Relaxed structures from a DFT study of COOH adsorbed on Ru(10-15) precovered with 1.8 acac per nm²

They can include metastable forms and reference structures, such as a clean host or a free molecule. Learned potentials proposed many of the starting structures, and made any amorphous part.

A slab (C16H22O8Ru100), relaxed in rev-vdW-DF2 with the first 50 atoms held:
146
Lattice="14.2115 0 0 -6.4626 11.9131 0 0 0 25" pbc="T T F"
Ru 7.378 0.919 6
Ru 6.086 3.301 6
Ru 4.793 5.684 6
Ru 3.501 8.067 6
Ru 2.208 10.449 6
Ru 0.273 0.148 6.134
Ru -1.02 2.53 6.134
Ru -2.312 4.913 6.134
Ru -3.605 7.296 6.134
Ru -4.897 9.678 6.134
Ru 4.793 1.058 6.803
Ru 3.501 3.441 6.803
Ru 2.208 5.824 6.803
Ru 0.916 8.206 6.803
Ru -0.377 10.589 6.803
Ru 11.899 0.287 6.937
Ru 10.607 2.67 6.937
Ru 9.314 5.053 6.937
Ru 8.022 7.435 6.937
Ru 6.729 9.818 6.937
Ru 2.208 1.198 7.607
Ru 0.916 3.581 7.607
Ru -0.377 5.963 7.607
Ru -1.669 8.346 7.607
Ru -2.962 10.729 7.607
Ru 9.314 0.427 7.741
Ru 8.022 2.81 7.741
Ru 6.729 5.192 7.741
Ru 5.437 7.575 7.741
Ru 4.144 9.957 7.741
Ru -0.377 1.338 8.411
Ru -1.669 3.72 8.411
Ru -2.962 6.103 8.411
Ru -4.254 8.485 8.411
Ru -5.547 10.868 8.411
Ru 6.729 0.567 8.544
Ru 5.437 2.949 8.544
Ru 4.144 5.332 8.544
Ru 2.852 7.714 8.544
Ru 1.559 10.097 8.544
Ru 11.25 1.477 9.214
Ru 9.957 3.86 9.214
Ru 8.665 6.242 9.214
Ru 7.372 8.625 9.214
Ru 6.08 11.008 9.214
Ru 4.144 0.706 9.348
Ru 2.852 3.089 9.348
Ru 1.559 5.471 9.348
Ru 0.267 7.854 9.348
Ru -1.026 10.237 9.348
Ru 8.682 1.627 10.024
Ru 7.378 4 10.012
Ru 6.094 6.383 10.02
Ru 4.798 8.773 10.023
Ru 3.494 11.146 10.03
Ru 1.564 0.849 10.11
Ru 0.273 3.234 10.121
Ru -1.011 5.619 10.128
Ru -2.299 8.008 10.132
Ru -3.595 10.384 10.126
Ru 3.505 6.524 10.742
Ru 6.096 1.754 10.754
Ru 4.781 4.145 10.79
Ru 2.197 8.907 10.786
Ru 0.902 11.286 10.776
Ru 10.597 5.745 10.943
Ru 9.308 8.139 10.943
Ru 13.184 0.973 10.953
Ru 11.881 3.356 10.966
Ru 7.999 10.519 10.956
Ru 3.463 1.885 11.603
Ru 2.193 4.246 11.631
Ru 0.902 6.658 11.63
Ru 10.581 1.105 11.72
Ru 9.291 3.495 11.745
Ru 7.985 5.87 11.728
Ru 6.706 8.249 11.722
Ru -0.364 9.056 11.681
Ru 5.408 10.639 11.714
Ru -1.68 11.42 11.65
Ru 0.888 2.014 12.325
Ru -0.39 4.36 12.322
Ru -3.016 9.22 12.327
Ru -4.286 11.559 12.319
Ru -1.689 6.758 12.36
Ru 7.995 1.245 12.46
Ru 6.662 3.614 12.472
Ru 5.383 6.016 12.473
Ru 4.111 8.405 12.457
Ru 2.739 10.757 12.499
Ru 12.607 2.18 13.115
Ru 9.977 7.01 13.141
Ru 8.703 9.361 13.12
Ru 11.317 4.623 13.153
Ru 2.866 6.168 13.234
Ru 7.439 11.742 13.155
Ru 5.465 1.446 13.253
Ru 4.157 3.794 13.321
Ru 1.624 8.523 13.307
Ru 0.272 10.991 13.352
O -1.904 6.137 14.424
O 12.718 0.79 14.747
O 7.559 10.209 14.748
H -1.541 8.741 14.808
H 10.009 1.06 14.924
O 10.248 4.21 14.878
C -2.853 7.02 14.88
H 7.597 4.474 15.029
H 6.55 7.78 15.007
H 3.813 0.378 15.141
C 2.816 6.908 15.11
C 4.503 1.227 15.208
H 1.86 1.63 15.183
O -0.22 11.477 15.206
C 5.906 0.886 15.318
C 3.841 2.519 15.316
H 1.87 3.417 15.321
C 9.57 5.235 15.292
C 10.066 6.567 15.331
O 2.256 8.036 15.298
O 4.457 3.69 15.414
C 11.834 0.166 15.478
C -2.266 8.269 15.489
C 6.537 9.852 15.479
C 2.367 2.492 15.645
H 7.87 1.712 15.665
H -3.048 8.999 15.738
C 10.62 0.946 15.844
C 8.208 4.93 15.831
C 5.512 10.733 15.848
H 3.663 5.407 15.922
H 9.473 7.292 15.893
C 6.504 8.421 15.908
C 6.869 1.716 16.118
H 10.888 1.966 16.159
H 6.507 2.746 16.199
H 7.69 5.817 16.212
O 3.269 6.28 16.199
H -1.723 7.995 16.411
H 5.603 8.177 16.483
H 7.397 8.199 16.515
H 4.714 10.316 16.461
H 10.017 0.444 16.61
H 8.3 4.181 16.633
H 2.257 2.405 16.742
H 6.945 1.278 17.131

A slab (C16H22O8Ru100), relaxed in rev-vdW-DF2 with the first 50 atoms held:
146
Lattice="14.2115 0 0 -6.4626 11.9131 0 0 0 25" pbc="T T F"
Ru 7.378 0.919 6
Ru 6.086 3.301 6
Ru 4.793 5.684 6
Ru 3.501 8.067 6
Ru 2.208 10.449 6
Ru 0.273 0.148 6.134
Ru -1.02 2.53 6.134
Ru -2.312 4.913 6.134
Ru -3.605 7.296 6.134
Ru -4.897 9.678 6.134
Ru 4.793 1.058 6.803
Ru 3.501 3.441 6.803
Ru 2.208 5.824 6.803
Ru 0.916 8.206 6.803
Ru -0.377 10.589 6.803
Ru 11.899 0.287 6.937
Ru 10.607 2.67 6.937
Ru 9.314 5.053 6.937
Ru 8.022 7.435 6.937
Ru 6.729 9.818 6.937
Ru 2.208 1.198 7.607
Ru 0.916 3.581 7.607
Ru -0.377 5.963 7.607
Ru -1.669 8.346 7.607
Ru -2.962 10.729 7.607
Ru 9.314 0.427 7.741
Ru 8.022 2.81 7.741
Ru 6.729 5.192 7.741
Ru 5.437 7.575 7.741
Ru 4.144 9.957 7.741
Ru -0.377 1.338 8.411
Ru -1.669 3.72 8.411
Ru -2.962 6.103 8.411
Ru -4.254 8.485 8.411
Ru -5.547 10.868 8.411
Ru 6.729 0.567 8.544
Ru 5.437 2.949 8.544
Ru 4.144 5.332 8.544
Ru 2.852 7.714 8.544
Ru 1.559 10.097 8.544
Ru 11.25 1.477 9.214
Ru 9.957 3.86 9.214
Ru 8.665 6.242 9.214
Ru 7.372 8.625 9.214
Ru 6.08 11.008 9.214
Ru 4.144 0.706 9.348
Ru 2.852 3.089 9.348
Ru 1.559 5.471 9.348
Ru 0.267 7.854 9.348
Ru -1.026 10.237 9.348
Ru 8.68 1.626 10.029
Ru 7.379 4 10.014
Ru 6.086 6.386 10.022
Ru 4.8 8.767 10.021
Ru 3.491 11.147 10.025
Ru 1.567 0.849 10.124
Ru 0.276 3.234 10.128
Ru -1.011 5.62 10.127
Ru -2.297 8.006 10.13
Ru -3.595 10.382 10.128
Ru 3.5 6.521 10.746
Ru 6.089 1.756 10.774
Ru 4.785 4.145 10.761
Ru 2.206 8.905 10.777
Ru 0.912 11.291 10.769
Ru 13.172 0.987 10.924
Ru 10.593 5.739 10.945
Ru 9.304 8.139 10.945
Ru 8.01 10.498 10.927
Ru 11.88 3.357 10.975
Ru 3.476 1.897 11.63
Ru 2.2 4.249 11.643
Ru 0.898 6.651 11.628
Ru -1.684 11.421 11.641
Ru 10.59 1.111 11.73
Ru 9.295 3.493 11.744
Ru 7.971 5.872 11.733
Ru 6.722 8.267 11.717
Ru -0.377 9.048 11.668
Ru 5.396 10.633 11.716
Ru 0.887 2.014 12.321
Ru -0.376 4.392 12.316
Ru -2.986 9.203 12.321
Ru -4.28 11.55 12.316
Ru -1.697 6.756 12.359
Ru 8.016 1.238 12.46
Ru 6.662 3.633 12.465
Ru 5.349 5.969 12.487
Ru 4.105 8.39 12.46
Ru 2.748 10.751 12.49
Ru 9.973 6.999 13.127
Ru 7.352 11.687 13.101
Ru 12.631 2.165 13.153
Ru 11.311 4.628 13.156
Ru 8.724 9.389 13.153
Ru 5.475 1.436 13.296
Ru 4.161 3.804 13.316
Ru 2.855 6.184 13.263
Ru 1.598 8.538 13.285
Ru 0.241 10.942 13.306
O -1.933 6.12 14.434
O 10.163 4.211 14.831
H -1.551 8.706 14.834
H 4.456 11.527 14.8
H 2.555 0.96 14.861
C -2.884 7.003 14.89
H 5.359 9.726 14.894
H 7.519 4.545 14.968
O 13 2.021 15.138
C 2.62 6.928 15.128
H 6.505 8.391 15.124
C 7.469 10.298 15.135
C 12.786 0.706 15.165
C 4.446 1.908 15.181
O 3.98 3.192 15.193
O 8.644 9.662 15.168
C 7.481 11.745 15.241
C 9.508 5.242 15.263
C 10.022 6.566 15.318
O 2.11 8.082 15.289
O -0.178 11.262 15.29
C 6.27 9.422 15.423
H -2.624 11.757 15.443
H 0.682 0.301 15.509
C 11.376 0.301 15.528
C 6.673 0.583 15.512
C 3.426 0.857 15.528
C 5.861 1.753 15.451
C -2.305 8.255 15.498
H 10.775 1.217 15.552
H 8.543 1.681 15.658
H 6.387 2.681 15.687
H -3.093 8.99 15.714
C 8.134 4.958 15.793
H 9.422 7.31 15.846
H 2.224 11.804 15.752
C 8.077 0.757 16.03
H 3.239 5.372 16.006
H 7.638 5.854 16.187
O 2.877 6.251 16.257
H -1.794 7.989 16.441
H 6.063 9.438 16.509
H 4.89 11.736 16.522
H 3.089 1.019 16.569
H 8.201 4.191 16.581
H 8.035 0.817 17.133

A slab (C16H22O8Ru100), relaxed in rev-vdW-DF2 with the first 50 atoms held:
146
Lattice="14.2115 0 0 -6.4626 11.9131 0 0 0 25" pbc="T T F"
Ru 7.378 0.919 6
Ru 6.086 3.301 6
Ru 4.793 5.684 6
Ru 3.501 8.067 6
Ru 2.208 10.449 6
Ru 0.273 0.148 6.134
Ru -1.02 2.53 6.134
Ru -2.312 4.913 6.134
Ru -3.605 7.296 6.134
Ru -4.897 9.678 6.134
Ru 4.793 1.058 6.803
Ru 3.501 3.441 6.803
Ru 2.208 5.824 6.803
Ru 0.916 8.206 6.803
Ru -0.377 10.589 6.803
Ru 11.899 0.287 6.937
Ru 10.607 2.67 6.937
Ru 9.314 5.053 6.937
Ru 8.022 7.435 6.937
Ru 6.729 9.818 6.937
Ru 2.208 1.198 7.607
Ru 0.916 3.581 7.607
Ru -0.377 5.963 7.607
Ru -1.669 8.346 7.607
Ru -2.962 10.729 7.607
Ru 9.314 0.427 7.741
Ru 8.022 2.81 7.741
Ru 6.729 5.192 7.741
Ru 5.437 7.575 7.741
Ru 4.144 9.957 7.741
Ru -0.377 1.338 8.411
Ru -1.669 3.72 8.411
Ru -2.962 6.103 8.411
Ru -4.254 8.485 8.411
Ru -5.547 10.868 8.411
Ru 6.729 0.567 8.544
Ru 5.437 2.949 8.544
Ru 4.144 5.332 8.544
Ru 2.852 7.714 8.544
Ru 1.559 10.097 8.544
Ru 11.25 1.477 9.214
Ru 9.957 3.86 9.214
Ru 8.665 6.242 9.214
Ru 7.372 8.625 9.214
Ru 6.08 11.008 9.214
Ru 4.144 0.706 9.348
Ru 2.852 3.089 9.348
Ru 1.559 5.471 9.348
Ru 0.267 7.854 9.348
Ru -1.026 10.237 9.348
Ru 8.663 1.623 10.013
Ru 7.391 4.008 10.024
Ru 6.084 6.386 10.021
Ru 4.797 8.777 10.023
Ru 3.498 11.153 10.023
Ru 1.573 0.852 10.125
Ru 0.281 3.23 10.127
Ru -1.01 5.616 10.128
Ru -2.301 8.002 10.129
Ru -3.601 10.377 10.112
Ru 3.501 6.525 10.747
Ru 6.072 1.762 10.783
Ru 4.785 4.146 10.765
Ru 2.199 8.91 10.785
Ru 0.905 11.287 10.783
Ru 13.187 0.98 10.943
Ru 11.883 3.366 10.946
Ru 9.302 8.139 10.949
Ru 10.587 5.745 10.966
Ru 8.01 10.502 10.954
Ru 3.482 1.892 11.644
Ru 2.198 4.262 11.638
Ru 0.9 6.654 11.632
Ru -1.695 11.398 11.62
Ru 10.559 1.105 11.73
Ru 9.29 3.509 11.741
Ru 7.987 5.887 11.72
Ru 6.703 8.263 11.712
Ru -0.373 9.061 11.678
Ru 5.408 10.65 11.719
Ru 0.907 1.978 12.325
Ru -1.728 6.83 12.327
Ru -2.992 9.178 12.329
Ru -4.283 11.552 12.316
Ru -0.428 4.427 12.361
Ru 7.946 1.239 12.475
Ru 6.694 3.645 12.455
Ru 5.36 5.988 12.482
Ru 4.113 8.402 12.455
Ru 2.757 10.771 12.486
Ru 12.603 2.156 13.141
Ru 9.992 6.996 13.113
Ru 8.722 9.36 13.148
Ru 7.425 11.719 13.119
Ru 11.338 4.586 13.154
Ru 5.433 1.453 13.286
Ru 4.162 3.812 13.298
Ru 2.873 6.197 13.255
Ru 1.607 8.531 13.286
Ru 0.326 11.003 13.341
O -1.079 4.578 14.427
H 1.291 3.448 14.83
O 8.891 7.843 14.752
O 7.521 10.302 14.758
C -0.868 3.296 14.88
O 10.386 3.918 14.872
H 7.576 5.434 14.922
H -2.464 9.619 15.014
H 4.944 10.799 14.98
H 9.156 1.554 15.052
C 2.842 7.011 15.105
C 4.403 0.984 15.232
H 3.316 1.105 15.218
O 4.379 3.376 15.223
C 5.156 2.238 15.279
C 12.249 2.467 15.329
C 10.866 2.795 15.303
O 2.291 8.139 15.285
O -0.371 11.15 15.258
C -1.609 11.559 15.364
C 0.491 3.103 15.506
C 7.883 7.445 15.479
C 6.654 9.639 15.477
H -3.644 10.828 15.631
H 7.043 3.169 15.738
C -2.603 10.483 15.689
H 0.667 2.048 15.759
C 7.86 5.999 15.836
C 6.833 8.3 15.848
H 12.526 1.574 15.894
C 9.859 1.837 15.859
H 3.704 5.549 15.94
C 5.428 10.387 15.886
C 6.39 2.377 16.13
H 8.865 5.644 16.111
H 6.948 1.433 16.164
O 3.324 6.415 16.212
H 10.316 0.928 16.268
H 0.549 3.708 16.429
H 4.711 9.754 16.424
H 6.044 7.859 16.457
H 5.713 11.241 16.524
H 9.271 2.343 16.639
H 7.135 5.777 16.628
H -2.396 10.123 16.711
H 6.086 2.649 17.158

A slab (C16H22O8Ru100), relaxed in rev-vdW-DF2 with the first 50 atoms held:
146
Lattice="14.2115 0 0 -6.4626 11.9131 0 0 0 25" pbc="T T F"
Ru 7.378 0.919 6
Ru 6.086 3.301 6
Ru 4.793 5.684 6
Ru 3.501 8.067 6
Ru 2.208 10.449 6
Ru 0.273 0.148 6.134
Ru -1.02 2.53 6.134
Ru -2.312 4.913 6.134
Ru -3.605 7.296 6.134
Ru -4.897 9.678 6.134
Ru 4.793 1.058 6.803
Ru 3.501 3.441 6.803
Ru 2.208 5.824 6.803
Ru 0.916 8.206 6.803
Ru -0.377 10.589 6.803
Ru 11.899 0.287 6.937
Ru 10.607 2.67 6.937
Ru 9.314 5.053 6.937
Ru 8.022 7.435 6.937
Ru 6.729 9.818 6.937
Ru 2.208 1.198 7.607
Ru 0.916 3.581 7.607
Ru -0.377 5.963 7.607
Ru -1.669 8.346 7.607
Ru -2.962 10.729 7.607
Ru 9.314 0.427 7.741
Ru 8.022 2.81 7.741
Ru 6.729 5.192 7.741
Ru 5.437 7.575 7.741
Ru 4.144 9.957 7.741
Ru -0.377 1.338 8.411
Ru -1.669 3.72 8.411
Ru -2.962 6.103 8.411
Ru -4.254 8.485 8.411
Ru -5.547 10.868 8.411
Ru 6.729 0.567 8.544
Ru 5.437 2.949 8.544
Ru 4.144 5.332 8.544
Ru 2.852 7.714 8.544
Ru 1.559 10.097 8.544
Ru 11.25 1.477 9.214
Ru 9.957 3.86 9.214
Ru 8.665 6.242 9.214
Ru 7.372 8.625 9.214
Ru 6.08 11.008 9.214
Ru 4.144 0.706 9.348
Ru 2.852 3.089 9.348
Ru 1.559 5.471 9.348
Ru 0.267 7.854 9.348
Ru -1.026 10.237 9.348
Ru 8.683 1.627 10.026
Ru 7.379 4.001 10.01
Ru 6.093 6.384 10.019
Ru 4.799 8.768 10.018
Ru 3.491 11.149 10.025
Ru 1.561 0.847 10.122
Ru 0.271 3.233 10.126
Ru -1.01 5.62 10.127
Ru -2.296 8.008 10.131
Ru -3.596 10.383 10.13
Ru 3.503 6.525 10.742
Ru 6.098 1.756 10.754
Ru 4.783 4.146 10.789
Ru 2.201 8.908 10.782
Ru 0.903 11.286 10.775
Ru 13.171 0.99 10.926
Ru 10.598 5.742 10.943
Ru 9.306 8.141 10.948
Ru 8.009 10.502 10.927
Ru 11.877 3.358 10.979
Ru 3.461 1.885 11.603
Ru 2.192 4.239 11.634
Ru 0.901 6.652 11.631
Ru 10.592 1.114 11.722
Ru 9.292 3.495 11.746
Ru 7.985 5.879 11.726
Ru 6.722 8.254 11.719
Ru -0.367 9.057 11.679
Ru 5.395 10.634 11.71
Ru -1.683 11.42 11.653
Ru 0.876 2.011 12.325
Ru -0.38 4.387 12.319
Ru -2.992 9.211 12.323
Ru -4.288 11.551 12.318
Ru -1.689 6.756 12.357
Ru 7.994 1.246 12.457
Ru 6.665 3.615 12.467
Ru 5.383 6.017 12.469
Ru 4.11 8.406 12.454
Ru 2.744 10.755 12.495
Ru 9.982 7.006 13.126
Ru 7.335 11.684 13.103
Ru 5.461 1.441 13.25
Ru 12.628 2.166 13.162
Ru 11.303 4.639 13.16
Ru 2.869 6.164 13.236
Ru 8.716 9.39 13.158
Ru 4.167 3.797 13.319
Ru 1.623 8.521 13.302
Ru 0.272 10.991 13.347
O -1.904 6.131 14.433
H 4.367 11.363 14.727
O 10.134 4.285 14.822
H -1.463 8.715 14.796
H 5.302 9.604 14.814
C -2.826 7.036 14.893
H 1.957 1.705 15.047
H 7.512 4.598 14.963
C 2.825 6.919 15.107
H 6.476 8.303 15.101
C 7.384 10.237 15.129
H 3.909 0.394 15.224
C 12.639 0.622 15.155
O 12.832 1.939 15.16
C 9.499 5.346 15.223
O 8.573 9.633 15.178
O -0.144 11.487 15.214
C 6.002 0.899 15.316
C 4.6 1.245 15.252
C 3.937 2.54 15.32
C 10.073 6.644 15.321
O 2.248 8.04 15.287
C 7.351 11.682 15.252
C 11.223 0.182 15.45
H 10.578 1.07 15.413
H 1.974 3.462 15.371
O 4.545 3.715 15.402
C 6.202 9.329 15.38
H 8.002 1.689 15.549
C -2.219 8.288 15.472
H 0.533 0.252 15.563
C 2.455 2.506 15.617
C 8.105 5.128 15.729
H -2.99 9.042 15.682
H 9.489 7.408 15.838
H 3.709 5.444 15.923
C 7.018 1.736 16.041
H 7.604 6.07 15.985
H 6.684 2.777 16.096
O 3.294 6.307 16.195
H -1.707 8.029 16.416
H 5.949 9.35 16.455
H 4.702 11.646 16.456
H 8.147 4.482 16.62
H 2.306 2.307 16.694
H 7.126 1.337 17.065
